{"compound": "Ag7VO6", "space_group": "R3, rhombohedral", "method": "r2SCAN", "magnetic moment [μB per atom]": 0.00}